Computed values

| compound | system | theory | remark | result |
|---|---|---|---|---|
| regular Si-Si bond plus added nitrogen in the near-interface region of SiO2-covered Si(001) (model 3) | 1.6 Å from interface 1 on the Si side | TASK | one site in one model; a metastable level in HSE06; the defect moves or rebonds away from this site; its rebonding leaves an atom further out short of a bond; the same calculation in HSE06 missed its lab check | thermodynamic charge-state transition energy (+1/0) from the top of the silicon valence band 0.93 eV |
| near-interface V_Si in the HfO2/SiO2/Si(001) gate stack | 3.0 Å into the silicon beneath its SiO2-covered top (001) surface (interface 1), position bonded to 4 Si | TASK | one site in one model; a nearby site is lower; a lower state of another sort isn't counted; not converged with the cell's size; the same calculation in HSE06 missed its lab check | thermodynamic charge-state transition energy (-1/-2) from the top of the silicon valence band 0.68 eV |